When planar-constrained hexagonal h-AlN with 12.5% of the cations replaced by Be and 12.5% by Ge (cell and ions relaxed to zero stress, single Al36Be6Ge6N48 SQS cell) is calculated with r2SCAN+rVV10, the mean atomic charge of Al from Bader analysis is 2.52 e, the mean atomic charge of Ge from Bader analysis is 2.17 e, the mean atomic charge of Be from Bader analysis is 1.75 e and the mean atomic charge of N from Bader analysis is -2.38 e.
We ran ωB97X-D3(BJ) on the complex of Ru(CH3)2Cl2 with Al(CH3)2Cl formed when Ru(CH3)Cl3 and Al(CH3)3 exchange ligands in the gas phase (calculated as a singlet) (remark: a ground state's spin is unsure) and found that its S − ΣS(free reactants) at 298 K, 1 bar is -185.0 J/(mol K).
When CH2 on the Co/Si-terminated (100) surface of CoSi at an initial CH3 coverage of 6.8 nm⁻² (supercell area of 1.17 nm²) is calculated with r2SCAN+rVV10//rev-vdW-DF2 (remark: the same calculation in rev-vdW-DF2 missed its lab check on clean surfaces; the layer rearranges into a higher form than its reference, and a lower one may exist; the slab's lower magnetic state isn't used), the formation energy with CH4(g) and H2(g) as reference states is 1.68 eV and the change in E_ads with respect to the pristine surface (positive = less strongly bound) is 0.79 eV.
We ran DFT-r2SCAN on an O atom (bonded to 3 In; 3.84 Å from the defect) at interstitial H (charge -1; as H on metal; nearest metals Zn at 1.7 Å, Zn at 2.0 Å, In at 2.0 Å, In at 2.8 Å and Zn at 3.3 Å) in amorphous In-Zn mixed oxide with a molar In-to-Zn ratio of 1:2 (remark: such values missed their lab check; a learned potential made the glass; it may ionize in a larger cell; usually not the lowest form at this charge) and found that its C_Q(¹⁷O) is 5.08 MHz and its electric-field-gradient (EFG) asymmetry η is 0.28.
We ran harmonic transition-state theory on r2SCAN+rVV10//rev-vdW-DF2 on the reaction N2H4* → NH2NH* + H* on Ir(111) precovered with 3.1 acac per nm² (1.61 nm² cell, acac: acetylacetonate) (remark: the same calculation in rev-vdW-DF2 missed its lab check on clean surfaces' barriers; the layer rearranges into a higher form than its reference, and a lower one may exist; the layer has a lower arrangement that the search missed; the barrier may be too high, as the path starts above the reactants' lowest state; the search may have missed a lower arrangement of the layer) and found that its log10 of the rate constant of the forward reaction in s⁻¹ at 200 °C is 5.2, its log10 of the rate constant of the forward reaction in s⁻¹ at 300 °C is 6.7 and its log10 of the rate constant of the forward reaction in s⁻¹ at 400 °C is 7.7.
When gaseous Mg(OH)(dmap) (name: (1-dimethylamino-2-propoxo)(hydroxo)magnesium) is calculated with G0W0@ωB97X-D3(BJ)//ωB97X-D3(BJ) (remark: not checked against measurements), the E_B of occupied level 2 (numbered from the HOMO, degenerate levels grouped) is 9.4 eV, the E_B of occupied level 3 (numbered from the HOMO, degenerate levels grouped) is 10.3 eV, the E_B of occupied level 4 (numbered from the HOMO, degenerate levels grouped) is 10.7 eV, the E_B of occupied level 5 (numbered from the HOMO, degenerate levels grouped) is 12.5 eV, the E_B of occupied level 6 (numbered from the HOMO, degenerate levels grouped) is 12.7 eV and the E_B of occupied level 7 (numbered from the HOMO, degenerate levels grouped) is 12.9 eV.
When the hydrolysis TS of the Ta-O bond in the Ta2O5 cluster model TaO(OH)2-OTaO(OH)2, solvated in water (2 further explicit waters, in pure water, hydrolysis; at this point: Ta-O breaks) is calculated with B3LYP-D4/C-PCM, the r(Ta–O_leaving) is 3.066 angstrom and the magnitude of the imaginary vibrational frequency is 74 cm^-1.
We ran DFT (LDA) on P42/nmc tetragonal ZrO2 containing 3.12% calcium and 3.12% tungsten on the metal sites (cell and ions relaxed to zero stress, single Zr30CaWO64 SQS cell) (remark: the same calculation in r2SCAN+rVV10 missed its lab check) and found that its E − E_Pca2_1 is -0.4 meV per formula unit.